Computed values

Task: estimate the r2SCAN result for ScRhCuAl [F4̄3m, cubic].
Answer: Rh–Al nearest-neighbor distance 2.68 Å, Sc–Cu nearest-neighbor distance 2.68 Å and Sc–Rh nearest-neighbor distance 2.68 Å

Task: estimate the r2SCAN+rVV10 result for β-hafnium nitride chloride.
Answer: Hf–N nearest-neighbor distance 2.11 Å and Hf–Cl nearest-neighbor distance 2.74 Å

Q: What does r2SCAN give for SrY2AgAu2In3 [Amm2]?
A: The Ag–In nearest-neighbor distance is 2.81 Å, the Au–In nearest-neighbor distance is 2.87 Å, the Y–Au nearest-neighbor distance is 3.06 Å and the Sr–Au nearest-neighbor distance is 3.19 Å.

Task: estimate the r2SCAN+U result for Na2LiNpBr6 [R3].
Answer: Li–Br nearest-neighbor distance 2.73 Å, Np–Br nearest-neighbor distance 2.89 Å and Na–Br nearest-neighbor distance 2.90 Å